Compound; System; Theory; Remark; Thermodynamic energy threshold E_thr at 0 K [eV]
gas-phase dissociative electron attachment e⁻ + SiH3(SiMe3) → SiH2(SiMe3) + H⁻; -; ωB97M-V//ωB97X-D3(BJ); not checked against measurements; 3.01
gas-phase dissociative electron attachment e⁻ + SiH2(tBu) → SiH2 + tBu⁻; -; PBE0-D3(BJ)//ωB97X-D3(BJ); not checked against measurements; 2.67
gas-phase dissociative electron attachment e⁻ + Mg(iPr)Cl → Mg(iPr)⁻ + Cl; -; B2GP-PLYP-D3(BJ)//ωB97X-D3(BJ); not checked against measurements; 3.95
the gas-phase dissociative ionization e⁻ + MnBr3 → MnBr2⁺ + Br + 2 e⁻; -; PBE0-D3(BJ)//ωB97X-D3(BJ); not checked against measurements; 11.40
electron-attachment-induced fragmentation of vapor-phase CBrI3 into CI3⁻ and neutral Br; -; r²SCAN-D4//ωB97X-D3(BJ); not checked against measurements; -0.43
the gas-phase dissociative ionization e⁻ + Se(NH2)(NEtMe) → Se(NEtMe)⁺ + NH2 + 2 e⁻; -; ωB97M-V//ωB97X-D3(BJ); not checked against measurements; 9.83
the gas-phase ion-pair formation e⁻ + Ir(NH2)2 → Ir(NH2)⁺ + NH2⁻ + e⁻; -; r²SCAN-D4//ωB97X-D3(BJ); not checked against measurements; 11.21
dissociative electron ionisation of an isolated AsFCl molecule giving neutral AsCl, F⁺ and 2 outgoing electrons; -; CCSD(T)//ωB97X-D3(BJ); not checked against measurements; 21.66
the gas-phase dissociative electron attachment e⁻ + TaMeCl3 → TaCl3⁻ + CH3; -; B2GP-PLYP-D3(BJ)//ωB97X-D3(BJ); "not checked against measurements; a ground state's spin is unsure"; 1.60
the gas-phase dissociative electron attachment e⁻ + SiMe2Br2 → SiMeBr2⁻ + CH3; -; CCSD(T)//ωB97X-D3(BJ); not checked against measurements; 1.46
electron-attachment-induced fragmentation of vapor-phase FeI2(CO)2 into FeI(CO)2⁻ and neutral I; -; PBE0-D3(BJ)//ωB97X-D3(BJ); "not checked against measurements; a ground state's spin is unsure"; -0.10
gas-phase dissociative ionization e⁻ + TiCl3(NHMe) → TiCl2(NHMe) + Cl⁺ + 2 e⁻; -; PBE0-D3(BJ)//ωB97X-D3(BJ); not checked against measurements; 17.01
gas-phase dissociative electron attachment e⁻ + GaCl2(OtBu) → GaCl2⁻ + OtBu; -; ωB97M-V//ωB97X-D3(BJ); not checked against measurements; 0.60
gas-phase ion-pair dissociation e⁻ + AlH(OH2) → Al(OH2)⁺ + H⁻ + e⁻; -; r²SCAN-D4//ωB97X-D3(BJ); "not checked against measurements; a structure keeps a stray imaginary mode"; 7.55
gas-phase ion-pair formation e⁻ + TeMe(NCO) → TeMe⁺ + NCO⁻ + e⁻; -; B2GP-PLYP-D3(BJ)//ωB97X-D3(BJ); not checked against measurements; 7.36
the gas-phase dissociative ionization e⁻ + Si2H5(NiPr2) → SiH3SiH2N(CH(CH3)2)CHCH3 + CH3⁺ + 2 e⁻; parent molecule: (diisopropylamino)disilane; B2GP-PLYP-D3(BJ)//ωB97X-D3(BJ); not checked against measurements; 13.06
TaCl2⁻ formation through loss of neutral NH2 in DEA to gaseous TaCl2(NH2); -; B2GP-PLYP-D3(BJ)//ωB97X-D3(BJ); "not checked against measurements; a ground state's spin is unsure"; 2.92
reaction NHCl2(g) + e⁻ → NHCl(g) + Cl⁻(g); -; ωB97M-V//ωB97X-D3(BJ); not checked against measurements; -1.56
gas-phase electron-impact dissociative ionization e + SiCl(NH2)3 → SiCl(NH2)2⁺ + NH2 + 2e; -; PBE0-D3(BJ)//ωB97X-D3(BJ); not checked against measurements; 10.82
gas-phase dissociative electron attachment e⁻ + SeHPh → SeH + Ph⁻; -; CCSD(T)//ωB97X-D3(BJ); not checked against measurements; 2.06
reaction MnH(CO)2(g) + e⁻ → Mn(CO)2(g) + H⁻(g); -; PBE0-D3(BJ)//ωB97X-D3(BJ); "not checked against measurements; a ground state's spin is unsure"; 1.69
the gas-phase ion-pair formation e⁻ + MoH2F2 → MoHF2⁺ + H⁻ + e⁻; -; PBE0-D3(BJ)//ωB97X-D3(BJ); "not checked against measurements; a ground state's spin is unsure"; 10.95
gas-phase electron-impact dissociative ionization e + InCl3(CO) → InCl2(CO)⁺ + Cl + 2e; -; r²SCAN-D4//ωB97X-D3(BJ); not checked against measurements; 11.47
the gas-phase dissociative ionization e⁻ + SiOCl → SiO + Cl⁺ + 2 e⁻; -; PBE0-D3(BJ)//ωB97X-D3(BJ); not checked against measurements; 15.05